Ag4Al3 intermetallic, (100)-cut slab, slab thickness ca. 11 Å, Miller indices {211} referred to the underlying cubic lattice by DFT (PBEsol) (remark: doubtful) -> density of states within about 0.2 eV of the Fermi energy 0.376 states/eV per atom
LaAgCuGe2 (lanthanum silver copper germanide) (I-4m2, tetragonal), (100) face, thickness t = 4.3 Å by r²SCAN+D3(BJ)-ATM+SOC -> density of states within about 0.2 eV of the Fermi energy 0.423 states/eV per atom
Y4Ag intermetallic (I4/mmm, tetragonal) by DFT (PBEsol) -> density of states within about 0.2 eV of the Fermi energy 1.425 states/eV per atom, G_VRH 27.03 GPa, Hill-averaged Young's modulus 68.32 GPa, C11 86.11 GPa, C12 21.60 GPa, C13 38.03 GPa
TiIrAl2 intermetallic (I-4m2, tetragonal), (100) face, thickness t = 11.7 Å by MS-B86bl -> density of states within about 0.2 eV of the Fermi energy 0.510 states/eV per atom
IrGa2 intermetallic (P-62m, hexagonal) by HISS -> density of states within about 0.2 eV of the Fermi energy 0.167 states/eV per atom
TiRh8 (I4/mmm), (110) surface, 22.8 Å film by r2SCAN meta-GGA -> density of states within about 0.2 eV of the Fermi energy 1.244 states/eV per atom
SrZnSn2 intermetallic (P2_1/m, monoclinic), (010) face, thickness t = 4.5 Å by r2SCAN meta-GGA (remark: doubtful) -> density of states within about 0.2 eV of the Fermi energy 0.582 states/eV per atom
Ca2Pd6As3 (P-62m), (10-10) surface, 6.3 Å film by HSE06 hybrid DFT -> density of states within about 0.2 eV of the Fermi energy 0.506 states/eV per atom
Fe3Co2Ni intermetallic (P3m1, trigonal), (11-20) face, thickness t = 4.9 Å by DFT (PBEsol) (remark: not the ground state) -> density of states within about 0.2 eV of the Fermi energy 1.093 states/eV per atom, spin polarization near EF -63.60 %, largest single-site spin moment (m_max) 2.919 μ_B
Ru5Pt intermetallic (P-6m2, hexagonal), (11-20) face, thickness t = 4.1 Å by r2SCAN meta-GGA -> density of states within about 0.2 eV of the Fermi energy 1.406 states/eV per atom
Hf5MoN6 (P-62m), (10-10) surface, 13.8 Å film by HSE06 hybrid DFT -> density of states within about 0.2 eV of the Fermi energy 0.285 states/eV per atom
Ta2MoS5Se (Cm) by HSE06+D3(BJ) -> density of states within about 0.2 eV of the Fermi energy 0.467 states/eV per atom
SrMgCu2Zn2 (P-3m1) by HSE06 hybrid DFT -> density of states within about 0.2 eV of the Fermi energy 0.356 states/eV per atom
L12 MgPt3 by HISS -> density of states within about 0.2 eV of the Fermi energy 0.633 states/eV per atom, average Fermi velocity 5.930 10⁵ m/s
NiRhF6 (nickel rhodium fluoride) (R-3, rhombohedral), (10-10) face, thickness t = 4.3 Å by DFT-LDA -> density of states within about 0.2 eV of the Fermi energy 0.687 states/eV per atom, spin polarization near EF -82.66 %, largest single-site spin moment (m_max) 1.811 μ_B
Sc5RhAg4 (P4/mmm), (101) surface, 6.5 Å film by HSE06 hybrid DFT (remark: doubtful) -> density of states within about 0.2 eV of the Fermi energy 0.543 states/eV per atom
TaW2Mo (Fm-3m), (110) surface, 6.7 Å film by HSE06 hybrid DFT -> density of states within about 0.2 eV of the Fermi energy 0.770 states/eV per atom
Pt10GeSi4 (110) (C2/m, monoclinic), thickness t = 10.7 Å by r²SCAN+SOC -> density of states within about 0.2 eV of the Fermi energy 0.398 states/eV per atom
Nb3Al2 (P4/mbm), (100) surface, 7.0 Å film by AM05 -> density of states within about 0.2 eV of the Fermi energy 0.920 states/eV per atom
Au2Ni3Sn2 intermetallic (R-3m, rhombohedral) by HSE06 hybrid DFT -> density of states within about 0.2 eV of the Fermi energy 0.337 states/eV per atom
NiAl5 intermetallic (P-3m1, trigonal), (11-20) face, thickness t = 7.0 Å by HSE06 hybrid DFT (remark: doubtful) -> density of states within about 0.2 eV of the Fermi energy 0.278 states/eV per atom
Y4ZnAl3 intermetallic (P4/mmm, tetragonal), (110) face, thickness t = 5.0 Å by HSEsol (remark: doubtful) -> density of states within about 0.2 eV of the Fermi energy 0.591 states/eV per atom
La3Ag2Zn intermetallic (P4/mmm, tetragonal), (110) face, thickness t = 10.6 Å by DFT (PBEsol) -> density of states within about 0.2 eV of the Fermi energy 1.081 states/eV per atom
Ir3CuZn4 intermetallic (I4/mmm, tetragonal), (100) face, thickness t = 6.3 Å by DFT (PBEsol) (remark: doubtful) -> density of states within about 0.2 eV of the Fermi energy 0.565 states/eV per atom